crystal & space group & method & result \\
\hline
As1 Sc1 Ti1 & I4/mmm, #139 & r2SCAN & states at the Fermi level per eV per atom of its element (Sc 3d) 0.87; states at the Fermi level per eV per atom of its element (Ti 3d) 0.61; states at the Fermi level per eV per atom of its element (As 4s) 0.004; states at the Fermi level per eV per atom of its element (As 4p) 0.042 \\
Ni5 Te4 & I4/m, #87 & r2SCAN & states at the Fermi level per eV per atom of its element (Ni 3d) 0.77; states at the Fermi level per eV per atom of its element (Te 5s) 0.028; states at the Fermi level per eV per atom of its element (Te 5p) 0.52 \\
Cu3Au8Al2 & C2/m & r2SCAN & states at the Fermi level per eV per atom of its element (Cu 3d) 0.14; states at the Fermi level per eV per atom of its element (Au 5d) 0.098; states at the Fermi level per eV per atom of its element (Al 3p) 0.57 \\
Ca2 Mg3 Sr2 & Cmmm, #65 & r2SCAN & states at the Fermi level per eV per atom of its element (Sr 4d) 0.96; states at the Fermi level per eV per atom of its element (Ca 3d) 0.77 \\